MoO2Cl2 adsorbed on a full inhibitor layer of butylphosphonic acid (bound by BuPO3H2 → PC4H10O3* + H*; 2.8 per nm²), less one molecule per cell, on OH-covered wurtzite CoO(0001) (5.7 bridging OH/nm²) as a model for the native oxide on Co (supercell area 1.40 nm², p<sub>gas</sub> = 10 Pa) was studied in transition-state theory on optB88-vdW//r²SCAN+rVV10 (remark: not checked against measurements; this method nearly closes the oxide's gap; with estimated vibrations), where its log10(equilibrium coverage) of the molecularly adsorbed species at 400 °C, as a fraction of sites and with reactions neglected equals 0.0.
Within transition-state theory on r²SCAN+rVV10, W(CO)6 adsorbed on a full inhibitor layer of aniline (bound by aniline → C6H6N* + ½ H2; 2.7 per nm²), less one molecule per cell, on bare W(110) (1.48 nm² cell, gas at 10 Pa) (remark: not checked against measurements; with estimated vibrations) is found to have a log10(equilibrium coverage) of the molecularly adsorbed species at 250 °C, as a fraction of sites and with reactions neglected of -9.9.
Within transition-state theory on rev-vdW-DF2//r²SCAN+rVV10, the reaction Ru(tmm)(CO)2* + H2 → RuH(CO)2(tmm·H)* (and then RuC6H8O2 leaves to the gas) on amorphous HfO2 with 6.7 OH per nm², carrying the product of Ru(tmm)(CO)3 → Ru(tmm)(CO)2* + CO (supercell area 1.19 nm², p<sub>gas</sub> = 10 Pa) (remark: not checked against measurements; an upper limit; one patch of a glass that a learned potential made) is found to have a base-10 logarithm of the per-site net rate in s⁻¹ at 150 °C, assuming no competing reactions of -3.9, a base-10 logarithm of the per-site net rate in s⁻¹ at 250 °C, assuming no competing reactions of -2.4, a base-10 logarithm of the per-site net rate in s⁻¹ at 350 °C, assuming no competing reactions of -1.4 and a base-10 logarithm of the per-site net rate in s⁻¹ at 450 °C, assuming no competing reactions of -0.6.
The reaction Mo(MeCp)(CO)2(NO) → O* + C8H7MoNO2* (Mo(MeCp)(CO)2(NO) = dicarbonyl(methylcyclopentadienyl)(nitrosyl)molybdenum) at a full inhibitor layer of aniline (bound by aniline → C6H6N* + ½ H2; 4.5 per nm²), less one molecule per cell, on clean TiN (100) facet (surface cell area 1.78 nm²) was studied in optB88-vdW//r²SCAN+rVV10 (remark: not checked against measurements; other bonds change too), where its reaction energy to the adsorbed products, relative to the separated reactants equals -3.18 eV.
Within transition-state theory on optB88-vdW//r²SCAN+rVV10, the reaction O-H* + Ru(tmm)(CO)3 → O-Ru(CO)3(tmm·H)* (Ru(tmm)(CO)3 = tricarbonyl(trimethylenemethane)ruthenium) at a full inhibitor layer of octylphosphonic acid (bound by OctPO3H2 + OH* → PC8H18O3* + H2O; 4.1 per nm²), less one molecule per cell, on amorphous SiO2 with 4.1 OH per nm² (1.45 nm² cell, gas at 10 Pa) (remark: not checked against measurements; an unconfirmed saddle; one patch of a glass that a learned potential made; the reference layer relaxed to a lower form; the slab has a lower form; with estimated vibrations) is found to have a log10(k/s⁻¹) from the adsorbed state at 250 °C of -7.2.
The reaction acetone → acetone* (bound by its C and its O, with one of the surface's OH pulled off it and onto the C in the product's settled form) on amorphous Al2O3 with 7.2 OH per nm² (1.11 nm² cell, gas at 10 Pa) was studied in transition-state theory on r²SCAN+rVV10 (remark: this method missed its lab check on sticking probabilities; a lower path may exist; includes a surface proton's move; one patch of a glass that a learned potential made; the product can fall back, so it assumes a further step that takes 1 s; the slab has a lower form), where its base-10 logarithm of the per-site net rate in s⁻¹ at 150 °C, assuming no competing reactions equals -6.8, its base-10 logarithm of the per-site net rate in s⁻¹ at 250 °C, assuming no competing reactions equals -8.4, its base-10 logarithm of the per-site net rate in s⁻¹ at 350 °C, assuming no competing reactions equals -9.5 and its base-10 logarithm of the per-site net rate in s⁻¹ at 450 °C, assuming no competing reactions equals -10.3.
Within transition-state theory on r²SCAN+rVV10, the reaction Ta(NtBu)(NMe2)3 → Ta(NtBu)(NMe2)2* + NMe2* (Ta(NtBu)(NMe2)3 = (tert-butylimido)tris(dimethylamido)tantalum) at a full inhibitor layer of (dimethylamino)trimethylsilane (bound by SiMe3(NMe2) → SiC5H14N* + ½ H2; 2.0 per nm²) on clean Mo(110) (supercell area 1.54 nm², p<sub>gas</sub> = 10 Pa) (remark: not checked against measurements; from a constrained structure, not a true saddle; the inhibitors move aside, over an unknown barrier; with estimated vibrations) is found to have a log10 of the frequency factor for reaction of the adsorbed molecule in s⁻¹ at 250 °C of 9.7 and a log10(k/s⁻¹) from the adsorbed state at 250 °C of -7.8.
Within r²SCAN+rVV10, tricarbonyl(trimethylenemethane)ruthenium adsorbed on clean Cu(100) (surface cell area 1.01 nm²) (remark: the adsorbed molecule has a nearly broken bond) is found to have a shortest C–Cu distance between the molecule and the surface (C in the molecule, Cu in the surface) of 2.05 Å, a shortest Ru–Cu distance between the molecule and the surface (Ru in the molecule, Cu in the surface) of 2.58 Å, a percentage elongation of the most stretched Ru-C bond of the adsorbate of 119 % and a net Bader charge on the adsorbed molecule of -0.93 e.
Within HSE06-D3(BJ)//r²SCAN+rVV10, the reaction Ru(chd)(CO)2* + H2 → RuH(CO)2(chd·H)* (and then RuC8H10O2 leaves to the gas) on β-Si3N4(0001) with 6.0 OH and 6.0 NH per nm², carrying the product of Ru(chd)(CO)3 → Ru(chd)(CO)2* + CO (surface cell area 1.50 nm²) (remark: not checked against measurements; a higher saddle may lie on the way; a lower path may exist; an unconfirmed saddle; the reference surface relaxed to a lower form; the saddle may be that of another motion; the slab has a lower form) is found to have a transition-state energy relative to the separated reactants of 0.74 eV.
Within r²SCAN+rVV10, the reaction MoOCl3* + H2 → MoHOCl2* + HCl on model native oxide of copper, Cu<sub>2</sub>O(100) with 5.6 bridging OH per nm², holding the surface product of O-H* + MoOCl<sub>4</sub> → O-MoOCl<sub>3</sub>* + HCl (surface cell area 1.43 nm²) (remark: the precursor's own reaction is doubtful) is found to have a d<sub>TS</sub>(H–Cl) of the bond formed in the reaction of 1.44 Å, a d<sub>TS</sub>(Mo–H) of the bond formed in the reaction of 1.79 Å, a H-H separation in the transition state, bond broken in the reaction of 1.15 Å, a Mo–Cl separation at the saddle point for the bond that breaks of 3.36 Å, a lower bound on ν<sub>imag</sub> of the transition state of 47 cm⁻¹ and a zero-point vibrational energy (ZPVE) correction to the transition-state energy vs separated reactants of 0.08 eV.
Within RPBE//r²SCAN+rVV10, the reaction HfCp(NMe2)3 → Hf(C5H5)(NMe2)2* + NMe2* (HfCp(NMe2)3 = (cyclopentadienyl)tris(dimethylamido)hafnium) on clean NiAl (110) facet (surface cell area 0.92 nm²) (remark: not checked against measurements) is found to have a reaction energy to the adsorbed products, relative to the separated reactants of 1.93 eV.
Tricarbonyl(trimethylenemethane)ruthenium adsorbed on a full inhibitor layer of butanethiol (bound by BuSH + NH2* → C4H9S* + NH3; 3.4 per nm²) on Si(100)-(2×1) surface with one NH<sub>2</sub> and one H per dimer and all NH<sub>2</sub> groups aligned on one side of the row (surface cell area 1.18 nm²) was studied in HSE06-D3(BJ)//r²SCAN+rVV10 (remark: not checked against measurements), where its energy change on adsorption of the intact molecule (negative if bound) equals -0.48 eV.
The reaction MoF6 → MoF5* + F* on GaN(0001) with 3/4 ML OH and 1/4 ML H<sub>2</sub>O on the top-layer Ga atoms (surface cell area 1.05 nm²) was studied in HSE06-D3(BJ)//r²SCAN+rVV10 (remark: not checked against measurements; other bonds change too; the polar slab has an unscreened field; the slab has a lower form), where its ΔE<sub>rxn</sub> (separated reactants → adsorbed products, surface annealed) equals -1.96 eV.
MoO2Cl2 adsorbed on a full inhibitor layer of bis(dimethylamino)dimethylsilane (bound by SiMe2(NMe2)2 → SiC4H12N* + C2H6N*; 1.3 per nm²), less one molecule per cell, on bare C54 TiSi<sub>2</sub>(001) surface (surface cell area 1.57 nm²) was studied in transition-state theory on r²SCAN+rVV10 (remark: not checked against measurements; the slab has a lower form; with estimated vibrations), where its Arrhenius E<sub>des</sub> for intact molecular desorption at 400 °C equals 5.06 eV, its log10 of the desorption prefactor of the molecularly adsorbed species in s⁻¹ at 400 °C equals 17.9, its base-10 logarithm of the rate constant for desorption of the intact molecule in s⁻¹ at 250 °C equals -30.9, its base-10 logarithm of the rate constant for desorption of the intact molecule in s⁻¹ at 400 °C equals -20.0 and its base-10 logarithm of the rate constant for desorption of the intact molecule in s⁻¹ at 550 °C equals -13.1.
The initial uptake of MoCl5 with no inhibitor on clean Mo(110) vs. GaN(0001) with 75% of the top-layer Ga atoms capped by OH and the other 25% by H<sub>2</sub>O (at 10 Pa precursor) was studied in transition-state theory on r²SCAN+rVV10 (no better than guessing on published processes) (remark: this method missed its lab check on sticking probabilities; first steps on ideal surfaces, not a film's selectivity; the slab has a lower form; this approach missed its lab check on selectivity; uptake on GaN is rough; uptake on Mo(110) may be too high), where its log10 of the uptake rate ratio of Mo(110) to GaN at 250 °C equals 0.2, its log10 of the uptake rate ratio of Mo(110) to GaN at 400 °C equals 1.5 and its log10 of the uptake rate ratio of Mo(110) to GaN at 550 °C equals 2.5.
Trimethoxy(propyl)silane adsorbed on distorted bare cubic TaN(100) surface (surface cell area 1.54 nm²) was studied in rev-vdW-DF2//r²SCAN+rVV10 (remark: not checked against measurements; a structure isn't fully relaxed; its electronic state is in doubt; the ideal slab's distortion is peculiar to this cell), where its energy change on adsorption of the intact molecule (negative if bound) equals -2.81 eV.
The reaction C4H11O3Si* + H2 → Si(nBu)(OH)3 + H* at a full inhibitor layer of butyltrihydroxysilane (bound by Si(nBu)(OH)3 → SiC4H11O3* + ½ H2; 5.1 per nm²) on clean Ru(0001) (surface cell area 1.57 nm²) was studied in RPBE//r²SCAN+rVV10 (remark: r2SCAN+rVV10 missed its lab check on layers' densities and losses), where its activation energy from the adsorbed state equals 0.63 eV and its transition-state energy relative to the separated reactants equals 0.99 eV.
The reaction O-[C5H13O2Si]* + HfCl4 → O-HfCl3* + [C5H13O2Si]Cl at a full inhibitor layer of trimethoxy(propyl)silane (bound by Si(nPr)(OMe)3 + H* → SiC5H13O2* + CH4O; 2.0 per nm²), less one molecule per cell, on amorphous WO<sub>3</sub>, OH coverage 4.1 nm⁻² (native WOx model) (surface cell area 1.46 nm²) was studied in r²SCAN+rVV10 (remark: an unconfirmed saddle; one patch of a glass that a learned potential made), where its Bader charge of the reacting O atom at the transition state equals -1.11 e, its Bader charge of the reacting Si atom at the transition state equals 3.12 e, its Bader charge of the reacting Hf atom at the transition state equals 2.55 e and its Bader charge of the reacting Cl atom at the transition state equals -0.68 e.
Within transition-state theory on r²SCAN+rVV10, the reaction O-H* + Hf(NMe2)4 → O-Hf(NMe2)3* + HNMe2 (Hf(NMe2)4 = tetrakis(dimethylamido)hafnium) at a full inhibitor layer of (dimethylamino)trimethylsilane (bound by SiMe3(NMe2) + H* → SiC3H9* + C2H7N; 2.5 per nm²) on a-Si<sub>2</sub>N<sub>2</sub>O (NH<sub>2</sub>: 1.7 nm⁻², OH: 3.4 nm⁻², NH: 3.4 nm⁻²) (supercell area 1.18 nm², p<sub>gas</sub> = 10 Pa) (remark: not checked against measurements; from a constrained structure, not a true saddle; its edge-sharing tetrahedra may be unusually reactive; one patch of a glass that a learned potential made; the final products' energy is unknown; the slab has a lower form; with estimated vibrations) is found to have a base-10 logarithm of the per-site net rate in s⁻¹ at 150 °C, assuming no competing reactions of -50.3, a base-10 logarithm of the per-site net rate in s⁻¹ at 250 °C, assuming no competing reactions of -42.4 and a base-10 logarithm of the per-site net rate in s⁻¹ at 350 °C, assuming no competing reactions of -37.1.